1. bare diamond(100)-(2×1) with unbuckled dimers, etch step CF4(g) → CF3 (on 1 C) + F (on 1 C) (CF4 breaking its C-F bond), A<sub>cell</sub> = 1.01 nm²: rev-vdW-DF2//r²SCAN+rVV10 (remark: not checked against measurements; its electronic state is in doubt; r2SCAN+rVV10's magnetism here may be an artefact) activation barrier (from the adsorbed state) 1.93 eV, transition-state energy (relative to the separated reactants) 1.74 eV, reverse barrier 3.45 eV, overall barrier (largest rise from any state to a later one) 1.93 eV
2. hydrogen-covered silicon (001) 2×1 surface, reaction Sn (second layer) + Si (top layer) → Sn (top layer) + Si (second layer) (direct exchange between the top two layers; the two bonded atoms swap places directly, with no adatom or vacancy to help), in-plane supercell area 2.36 nm²: HSE06-D3(BJ)//r²SCAN+rVV10 with a ωB97M-V cluster correction (remark: not checked against measurements) activation barrier (largest rise from a minimum to a saddle) 3.45 eV, reverse barrier (largest rise from a minimum to a saddle) 3.35 eV
3. α-quartz SiO2(0001) with 9.7 geminal silanols per nm², etch step (*O)SiF3 + HF(g) + HF(g) → *OH + HF(g) + SiF4(g) (HF breaking the last Si-O back bond, with a second HF as the proton's relay; once the site has reacted with 1 HF), 1.44 nm² cell: RPBE//r²SCAN+rVV10 (remark: r2SCAN+rVV10 missed its lab check on barriers; a higher saddle may lie on the way; other bonds change too; the saddle covers only a later part of the step) activation barrier (from the adsorbed state) 1.24 eV, transition-state energy (relative to the separated reactants) 0.91 eV, overall barrier (largest rise from any state to a later one, desorption included) 1.24 eV
4. NiCl2(10-14), ligand transfer Cl* + Ga(CH3)3 → CH3* + GaCl(CH3)2, which hands CH3 to a top Ni atom (originally bonded to 5 Cl), 1.44 nm² cell: rev-vdW-DF2//r²SCAN+rVV10 (remark: r2SCAN+rVV10 missed its lab check on barriers; a higher saddle may lie on the way; a lower path may exist; the saddle may be that of another motion) activation barrier (from the adsorbed state) 0.81 eV, transition-state energy (relative to the separated reactants) 0.14 eV
5. (110) surface of tantalum carrying 7.3 F per nm² on the terrace, etch step *TaOF2 + *F → TaOF3(g) (the Ta is an adatom, and takes F from the terrace), 1.23 nm² slab cell: r²SCAN+rVV10 (remark: not checked against measurements; the saddle may be that of another motion) activation barrier 0.65 eV, reverse barrier (from the adsorbed products) 0.14 eV, overall barrier (largest rise from any state to a later one, desorption included) 3.45 eV
6. bare monoclinic ZrO2(001), etch step *ZrBr + HBr(g) → *ZrBr-Br + H (on 1 O), where Br is shared with Zr (HBr splitting its H-Br bond; once the site has reacted with 1 HBr), 1.07 nm² cell: r²SCAN+rVV10 (remark: not checked against measurements; a lower path may exist; the saddle may be that of another motion; the surface is metastable, as it has a lower form) activation barrier (from the adsorbed state) 0.22 eV, transition-state energy (relative to the separated reactants) -0.29 eV, reverse barrier 1.07 eV, overall barrier (largest rise from any state to a later one) 0.22 eV
7. β-Si3N4(0001) with 6.0 NH2 and 6.0 NH per nm², reaction N-H* + Ti(OEt)4 → N-Ti(OEt)3* + EtOH (first ligand exchange), 1.50 nm² cell: HSE06-D3(BJ)//r²SCAN+rVV10 (remark: r2SCAN+rVV10 missed its lab check on barriers) activation barrier (from the adsorbed state) 0.70 eV, transition-state energy (relative to the separated reactants) -0.43 eV, reverse barrier (from the adsorbed products) 0.20 eV, overall barrier (largest rise from any state to a later one, desorption included) 1.02 eV
8. clean Ge(001)-(2×1), reaction H2Se(g) → SeH* + H* (dissociative adsorption) at neighbouring atoms of two dimers in one row (bare Ge and bare Ge), in-plane supercell area 2.56 nm²: RPBE//r²SCAN+rVV10 (remark: r2SCAN+rVV10 missed its lab check on barriers) activation barrier (from the adsorbed state) 0.09 eV, transition-state energy (relative to the separated reactants) -0.22 eV, reverse barrier 0.80 eV
9. unpassivated Si(111)-2×2 surface with silicon adatoms, reaction SiH2I2(g) → SiH2I* + I* (dissociative adsorption; SiH2I goes to the Si rest atom and I to the Si adatom) at an adatom and the nearest rest atom (bare Si and bare Si), in-plane supercell area 1.54 nm²: rev-vdW-DF2//r²SCAN+rVV10 (remark: r2SCAN+rVV10 missed its lab check on barriers) activation barrier (from the adsorbed state) 0.28 eV, transition-state energy (relative to the separated reactants) -0.34 eV, reverse barrier 1.93 eV, overall barrier (largest rise from any state to a later one) 0.28 eV
10. otherwise clean InN(10-10), reaction In(CH3)2* → InCH3* + CH3* (decomposition of an adsorbed fragment; the group's CH3 moves to a surface In atom that is three or more bonds from its site, and its In atom bonds to a surface N atom that is two bonds from its site) at two bonded surface atoms (In-H and N-In(CH3)2), 1.61 nm² cell: RPBE//r²SCAN+rVV10 (remark: r2SCAN+rVV10 missed its lab check on barriers; the surface rearranged as it relaxed) activation barrier (from the start of the path) 0.20 eV, reverse barrier 0.49 eV
11. fluorinated (110) facet of rutile-phase TiO<sub>2</sub> bearing 5.2 terminally bonded and 5.2 bridge-bonded fluorine atoms per nm², etch step *TiF + HF(g) → *TiF-F + H (on 1 O) (HF splitting its H-F bond), 1.15 nm² slab cell: rev-vdW-DF2//r²SCAN+rVV10 (remark: not checked against measurements; sensitive to the slab's thickness; the surface is metastable, as it has a lower form) activation barrier (from the adsorbed state) 1.13 eV, transition-state energy (relative to the separated reactants) 0.93 eV, reverse barrier 0.20 eV, overall barrier (largest rise from any state to a later one) 1.13 eV
12. clean GaN(10-10), reaction H2 → H* + H* (dissociative adsorption), in-plane supercell area 0.99 nm²: r²SCAN+rVV10 (remark: this method missed its lab check on barriers) activation barrier (from the adsorbed state) 0.10 eV, transition-state energy (relative to the separated reactants) -0.08 eV, reverse barrier 1.37 eV, overall barrier (largest rise from any state to a later one) 0.10 eV
13. bare wurtzite ZnO(10-10), reaction AlMe2* → AlMe* + Me* (further dissociation; following AlMe3 → AlMe2* + Me*; the grafted Al is bonded to two O and one Zn of the surface), 1.34 nm² cell: ωB97M-V//r²SCAN+rVV10 (remark: not checked against measurements) activation barrier 0.62 eV, reverse barrier 0.64 eV
14. hydroxylated bixbyite In2O3(111), with 3.4 bridging OH per nm², reaction O-InMe(dmp)* + H2O → O-In(OH)(dmp)* + CH4 (co-reactant's ligand exchange; following O-H* + InMe2(dmp) → O-InMe(dmp)* + CH4; the grafted In is bonded to one O and one OH of the surface; dmp = 3-dimethylaminopropyl), 1.78 nm² cell: ωB97M-V//r²SCAN+rVV10 (remark: r2SCAN+rVV10 missed its lab check on barriers; a higher saddle may lie on the way; the barrier may be largely the molecule's release from another site; the saddle covers only part of the step) activation barrier (from the adsorbed state) 1.65 eV, transition-state energy (relative to the separated reactants) 0.57 eV, reverse barrier (from the adsorbed products) 1.46 eV
15. amorphous InGaZnO4, reaction Zn-O + CH3OH → Zn-OCH3 + H-O of one molecule with one Zn-O bond, at the bond with the lowest transition state found: r²SCAN on r²SCAN+rVV10 geometries (remark: barely checked against measurements; a learned potential made the glass; probably about 0.2 eV too low, to judge by coupled cluster on molecules; the search is unsure in glasses with a metal; the molecule may have easier ways to react; a higher saddle may lie on the way; includes the molecule's move from another atom, where it may react more easily) activation barrier (from the molecule's lowest state beside the bond) 0.02 eV
16. Si<sub>0.5</sub>Ge<sub>0.5</sub>(100) with Si–OH and Ge–H on each Si–Ge dimer, placed on alternate sides of the dimer row, reaction O-H* + TiCl4 → O-TiCl3* + HCl (first ligand exchange), in-plane supercell area 1.22 nm²: RPBE//r²SCAN+rVV10 (remark: r2SCAN+rVV10 missed its lab check on barriers; one random arrangement of the alloy) activation barrier (from the adsorbed state) 0.45 eV, transition-state energy (relative to the separated reactants) 0.79 eV, reverse barrier (from the adsorbed products) 0.41 eV, overall barrier (largest rise from any state to a later one, desorption included) 0.79 eV